Computed values

Calculations on thorite (thorium silicate) with r2SCAN yield a bulk modulus B0 of 177 GPa.
Calculations on Sc2Mo (Cmcm) with r2SCAN yield a bulk modulus B0 of 72 GPa.
With r2SCAN, we obtain for TmPt3Si2 (C2/m) a bulk modulus B0 of 183 GPa.
Calculations on MgCdSn2Sb4 (I-4, No. 82) with r2SCAN+rVV10 yield a bulk modulus B0 of 44 GPa.
Calculations on Ni8InSn8O3(BO3)15 (R3, No. 146) with r2SCAN+U yield a bulk modulus B0 of 168 GPa.
With r2SCAN+U, we obtain for V2WO6 (P42/mnm, No. 136) a bulk modulus B0 of 226 GPa.
Calculations on YAlTeO6 (P-31c, No. 163) with r2SCAN yield a bulk modulus B0 of 166 GPa.
Calculations on FeCo5Ge3 (P63/mcm, No. 193) with r2SCAN yield a bulk modulus B0 of 188 GPa.
With r2SCAN, we obtain for Sr3Ga5 (P63/mmc) a bulk modulus B0 of 44 GPa.
With r2SCAN, we obtain for CdInCrS4 (Imma, No. 74) a bulk modulus B0 of 79 GPa.
With r2SCAN, we obtain for YIn(BO3)2 (R-3, No. 148) a bulk modulus B0 of 160 GPa.
Calculations on Sc5Ge3 (P63/mcm, No. 193) with r2SCAN+rVV10 yield a bulk modulus B0 of 93 GPa.
With r2SCAN+rVV10, we obtain for Sr2PtGe (P21/m, No. 11) a bulk modulus B0 of 48 GPa.
With r2SCAN, we obtain for BaRh6B4 (P6/mmm, No. 191) a bulk modulus B0 of 188 GPa.
With r2SCAN, we obtain for PuAg2 (P6/mmm, No. 191) a bulk modulus B0 of 76 GPa.
Calculations on CrNi6Zn (P4/mmm, No. 123) with r2SCAN yield a bulk modulus B0 of 195 GPa.
Calculations on Ba2ZnMoO6 (Fm-3m, No. 225) with r2SCAN+U yield a bulk modulus B0 of 141 GPa.
Calculations on FeIr3 (Pm-3m) with r2SCAN yield a bulk modulus B0 of 307 GPa.
With r2SCAN+rVV10, we obtain for BiInS2 (R-3m, No. 166) a bulk modulus B0 of 42 GPa.
With r2SCAN+D4, we obtain for AsPO4 (Pnma, No. 62) a bulk modulus B0 of 41 GPa.
With r2SCAN+U+rVV10, we obtain for Ba3VO5 (I4/mcm, No. 140) a bulk modulus B0 of 82 GPa.
Calculations on Ca2NdSbO6 (P21/c, No. 14) with r2SCAN yield a bulk modulus B0 of 139 GPa.
With r2SCAN, we obtain for Sc2Si3O9 (P63/mcm, No. 193) a bulk modulus B0 of 154 GPa.
Calculations on Ca5MnO6 (C2/m) with r2SCAN+U yield a bulk modulus B0 of 122 GPa.
Calculations on Gd2Mn3Cu9P7 (P-6, No. 174) with r2SCAN yield a bulk modulus B0 of 118 GPa.
Calculations on MgCd3Te4 (P-4m2, No. 115) with r2SCAN+rVV10 yield a bulk modulus B0 of 42 GPa.
Calculations on HgIn4P4S (R3m) with r2SCAN+rVV10 yield a bulk modulus B0 of 69 GPa.
With r2SCAN, we obtain for Sc4SeS3 (Cmmm) a bulk modulus B0 of 100 GPa.
With r2SCAN, we obtain for Hf4FeSn2 (I4/mcm, No. 140) a bulk modulus B0 of 87 GPa.
With PBEsol, we obtain for Zr9O2N4 (C2/m, No. 12) a bulk modulus B0 of 192 GPa.
With r2SCAN, we obtain for LaOsGe3 (I4mm) a bulk modulus B0 of 108 GPa.
Calculations on MgVO3 (Cmcm, No. 63) with r2SCAN+U yield a bulk modulus B0 of 120 GPa.